Computed values

crystal  space group  system  method  remark  result
ordered Sc0.25In0.5Ga0.25N  No. 12  +1.5% biaxial strain in the (010) plane  PET-MAD-S 1.6 (machine-learned potential)  -  mean atomic volume 11.7 Å^3/atom
Mg2SnGeAs4  I-4  -  HSE06  -  computed E_gap 1.37 eV
In4Bi  P-3m1  +1.6% uniaxial strain along [1-100]  HSE06  -  mean atomic volume 28.2 Å^3/atom
SrSc3Zn2  No. 123  -  PET-OMAD-S (machine-learned potential)  without LO-TO splitting  maximum zone-center phonon frequency (no LO-TO splitting) 202 1/cm
ordered MgAl0.5In1.5O4  No. 166  on the lattice of Mg2AlGa3O8  PBEsol  -  static εr 7.8
Ti3NiPd2Ge3  No. 38  +4.5% uniaxial strain along [100]  r2SCAN  -  a-axis length 3.893 Å; length of lattice vector b 11.18 Å; c 6.270 Å; crystal density 7.704 g/cm^3; ⟨dNN⟩ 2.479 Å; minimum distance from Pd to its nearest neighbors 2.460 Å
FeGa2Si  No. 194  -  LDA  doubtful: it includes the strain energy of another functional's geometry  heat of formation -0.19 eV/atom
ThSe2Cl2  No. 12  +1.5% biaxial strain in the (001) plane  DD-r2SCANH  -  computed E_gap 2.65 eV
ordered Ta0.5Nb0.5N  No. 69  -  MS0  -  computed E_gap 0.00 eV
ordered K0.5Na0.5ZnSb  No. 164  -  PBEsol  -  heat of formation -0.32 eV/atom
Pb2TiNbO6  No. 123  +2% biaxial strain in the (001) plane  CHGNet 0.3.0 (machine-learned potential)  -  mean atomic volume 13.6 Å^3/atom
Ti3Ga  No. 59  -  r2SCAN+SOC  -  electronic density of states near the Fermi level (within about 0.2 eV) 0.762 states/eV per atom